At the B1WC level, GeSe2 (I-42d) shows a calculated largest E_g near the Fermi energy of 2.433 eV and a calculated energy separation between the highest filled and lowest empty states of 2.433 eV. Experiment gives GeSe2 (amorphous) an optical gap of 2.1 eV (298 K).
According to DFT-PBEsol, a MoRuGe(11-20) slab (P-6m2) (8.4 Å slab) has a WF of 4.75 eV.
At the vdW-DF2 level, Mg2Rh6C (Fm-3m) shows a calculated energy gap of 0.00 eV.
According to HISS, a TiWNi2Si2(010) slab (P21/m) (3.6 Å slab) has a WF of 4.61 eV.
According to DFT-r2SCAN, a (001) film of FeF2 (about 10 Å thick, with hydrogen in place of the outermost fluorine) has a max. atomic spin moment m_s of 3.758 Bohr magnetons.
At the SOGGA level, a neutral Cu vacancy (V_Cu) in IrCuIn4 (P4/mmm) (periodic cell with 24 atoms) shows an average DOS within approximately ±0.4 eV of the Fermi level of 0.461 states/eV per atom.
According to DFT-r2SCAN, a Sc-on-Ta substitution (Sc_Ta) in theta-TaN (P-6m2) (sublattice concentration 1/18) has an a-axis lattice constant of 2.943 Å, a lattice constant c of 2.878 Å, a mean dopant–neighbour distance over the 6 closest atoms of 2.266 Å and a change in cell volume per atom of 0.261 %.
According to DFT-r2SCAN, the (100) surface of In2AlAs3 (C2) (12.6 Å film) has a conduction band minimum below the vacuum level of 3.99 eV.
According to DFT-HSE06, ordered CsCl0.25I0.75 (Cmmm) has a calculated largest E_g near the Fermi energy of 4.811 eV and a calculated energy separation between the highest filled and lowest empty states of 4.811 eV.
At the optB88-vdW level, Y2CuGa (P4/mmm) shows an average DOS within approximately ±0.4 eV of the Fermi level of 0.745 states/eV per atom.
According to DFT-r2SCAN, the (11-20) surface of hcp Sn (P63/mmc) (8.4 Å film) (remark: doubtful) has an average DOS within approximately ±0.2 eV of the Fermi level of 0.456 states/eV per atom.
At the DFT-PBEsol level, a BaO6Cl2(010) slab (Fdd2) (6.7 Å slab) shows a conduction band minimum below the vacuum level of 2.01 eV.
According to DFT-PBEsol, a neutral Zn-on-Mg antisite (Zn_Mg) (next to 8 Mg and 4 Zn) in ordered Mg2.5Zn0.5In (C2/m) (32-atom supercell, referenced to the pure elements) has a defect formation enthalpy ΔH_f of -0.05 eV.
According to PET-MAD-S 1.6 (machine-learned potential), a NbVRu2(110) slab (P4/mmm) (8.2 Å slab) has a specific surface energy of 2.74 J/m².
At the PBEsol+DMFT level, Ni2CuSb (Fm-3m) shows a maximum PM-phase persistent d-shell moment of 0.043 Bohr magnetons and a largest instantaneous d-shell magnetic moment of 0.919 Bohr magnetons.
At the WC level, L12 Fe3Al (Pm-3m) shows an average DOS within approximately ±0.4 eV of the Fermi level of 0.724 states/eV per atom, a spin polarization near the Fermi level of -24.44 % and a max. atomic spin moment m_s of 2.335 Bohr magnetons. Measurements on Fe3Al (bcc, CsCl superlattice) find an ordered moment of 2.14 μB (for Fe, Fe II site).
At the DFT-PBEsol level, a (110) film of GaN (about 8 Å thick, with Al for the outermost Ga) shows an absorptance of the freestanding film at 589 nm of 4.127 % and an absorptance of the freestanding film at 193 nm of 19.03 %.
According to MACE-MPA-0 (machine-learned potential), a neutral Mn interstitial (Mn_i) in Rb2Mn3Se4 (Ibam) (36-atom supercell, referenced to the pure elements) (remark: not the ground state) has a defect formation enthalpy ΔH_f of 0.69 eV.
At the DFT-r2SCAN level, a Sb-on-Nb substitution (Sb_Nb) in A15 Nb3Ir (sublattice concentration 1/24) shows an average DOS within approximately ±0.4 eV of the Fermi level of 0.671 states/eV per atom.
According to r²SCAN+SOC, a W2Mo5(001) slab (I4/mmm) (11.0 Å slab) (remark: doubtful) has an average DOS within approximately ±0.2 eV of the Fermi level of 0.790 states/eV per atom.
At the DFT-PBEsol level, an In3Ga2PSb4(11-20) slab (R3m) (8.8 Å slab) shows a calculated energy gap of 0.72 eV.
According to DFT-r2SCAN, K2NiTe2 (C2/m) has a volume of 31.3 Å³/atom.
At the TASK level, an Al5P2AsSb2(100) slab (Imm2) (6.1 Å slab) shows a conduction band minimum below the vacuum level of 4.74 eV.
At the DFT-PBEsol level, a C-on-B substitution (C_B) (next to 4 Ru) in Ca2Ru3CoB4 (P-4m2) (sublattice concentration 1/16) shows a substitution energy E_sub of 0.66 eV.
According to rev-vdW-DF2, a Sn-on-vanadium substitution (Sn_V) in V2Cr3 (I4/mmm) (sublattice concentration 1/10) has an average DOS within approximately ±0.4 eV of the Fermi level of 0.902 states/eV per atom.
At the r²SCAN+SOC level, a neutral Ir vacancy (5-fold site) in La2Ir3PtSn4 (P-4m2) (30-atom cell) shows an average DOS within approximately ±0.4 eV of the Fermi level of 0.617 states/eV per atom.
According to DFT-PBEsol, YNiAu (P21/c) has a volume of 18.1 Å³/atom.
At the vdW-DF2 level, a neutral P-on-Ga antisite (P_Ga) (next to 4 P) in Ga3AlP3Sb (R3m) (32-atom supercell, referenced to the pure elements) (remark: doubtful: it includes the strain energy of another functional's geometry) shows a defect formation enthalpy ΔH_f of 2.34 eV.
At the TASK level, a Sb-on-Te substitution (Sb_Te) (next to 5 Ge and 1 Sn) in Sn3Ge3S2Te4 (Cm) (x_Sb = 12.5%) shows a calculated largest E_g near the Fermi energy of 0.551 eV and a calculated energy separation between the highest filled and lowest empty states of 0.000 eV.
According to DFT-PBEsol, Ba2Pd6AlSb (R-3m) has an enthalpy of formation of -0.59 eV/atom.
At the DFT-r2SCAN level, IrCo5Al2 (Amm2) shows an average DOS within approximately ±0.4 eV of the Fermi level of 0.878 states/eV per atom, a spin polarization near the Fermi level of -68.94 % and a max. atomic spin moment m_s of 1.810 Bohr magnetons.
According to DFT-PBEsol, a neutral W interstitial (W_i) in Ta2NbWC2 (P3m1) (24-atom supercell, referenced to the pure elements) has a defect formation enthalpy ΔH_f of 8.51 eV.